Calculated properties

Q: What does DFT (PBEsol) give for Si_Ge^0 (site 2 of 2) in monoclinic GeSi6 (space group No. 8) (42-site supercell, μ_Si at the Si-rich limit) (remark: doubtful: it relaxed to a cell whose proportions differ from the given one's by over 8%)?
A: The formation enthalpy is 0.0 eV.

Task: estimate the SevenNet-0+D3(BJ) (machine-learned potential) result for V_Te^0 in trigonal MoWSe3Te (space group No. 156) (24-atom supercell, elemental reference states).
Answer: formation enthalpy 2.0 eV

Task: estimate the DFT (PBEsol) result for V_Cl^0 (5-fold site) in hexagonal Cr2Rb3Cl9 (space group No. 194) (28-atom supercell, elemental reference states).
Answer: formation enthalpy 2.3 eV

Task: estimate the DFT (PBE) result for V_O^0 (site 2 of 8) in triclinic SiO2 (space group No. 1) (24-site supercell, μ_Si at the Si-rich limit).
Answer: formation enthalpy 1.4 eV

Task: estimate the DFT (PBE) result for a neutral Zn vacancy (site 1 of 5) in CdZn5S5Se (space group P3m1) (36-atom cell, from the pure elements).
Answer: formation enthalpy 3.8 eV

Task: estimate the DFT-LDA result for V_O^0 (next to 1 Sn and 1 Zr) in tetragonal SnZrBa2O6 (space group No. 123) (30-atom supercell, elemental reference states) (remark: doubtful: it includes the strain energy of another functional's geometry).
Answer: formation enthalpy 4.7 eV

Q: What does DFT (PBEsol) give for V_Hf^0 in hexagonal HfN (space group No. 194) (36-site supercell, μ_Hf at the Hf-rich limit)?
A: The formation enthalpy is 4.0 eV.

Task: estimate the SevenNet-l3i5 (machine-learned potential) result for V_Ge^0 in cubic GeTiO4 (space group No. 216) (24-atom supercell, elemental reference states).
Answer: formation enthalpy 12.3 eV

Q: What does DFT (r2SCAN) give for a neutral K vacancy (next to 2 Br and 4 Cl) in K2BrCl (space group P4/mmm) (32-atom cell, from the pure elements)?
A: The formation enthalpy is 5.6 eV.

Q: What does SevenNet-l3i5 (machine-learned potential) give for V_O^0 (site 1 of 4) in monoclinic ordered Hf0.5Zr0.5O2 (space group No. 11) (24-atom supercell, elemental reference states)?
A: The formation enthalpy is 5.7 eV.

Q: What does PET-OMat-S (machine-learned potential) give for a neutral Ga vacancy (site 2 of 3) in Ga3Al3PSb5 (space group P3m1) (36-atom cell, from the pure elements)?
A: The formation enthalpy is 2.0 eV.

Task: estimate the DFT (PBE) result for a neutral Al interstitial in ZnAl6SiN8 (space group Pm) (32-atom cell, from the pure elements).
Answer: formation enthalpy 7.1 eV

Task: estimate the DFT (PBEsol) result for V_N^0 (site 1 of 4) in orthorhombic Nb7TiN8 (space group No. 25) (32-atom supercell, elemental reference states).
Answer: formation enthalpy 3.2 eV

Task: estimate the SevenNet-l3i5+D3(BJ) (machine-learned potential) result for V_C^0 (site 2 of 4) in trigonal ordered Sn0.25Si0.75C (space group No. 156) (32-atom supercell, elemental reference states).
Answer: formation enthalpy -0.8 eV

Task: estimate the DFT-LDA result for V_Pt^0 in rhombohedral Pb2GaHg2Pt (space group No. 166) (24-atom supercell, elemental reference states) (remark: doubtful: it includes the strain energy of another functional's geometry).
Answer: formation enthalpy 1.1 eV

Task: estimate the AM05 result for a neutral In vacancy (site 2 of 2) in bixbyite In2O3 (space group Ia-3) (40-atom cell, O-rich) (remark: doubtful: it includes the strain energy of another functional's geometry).
Answer: formation enthalpy 5.1 eV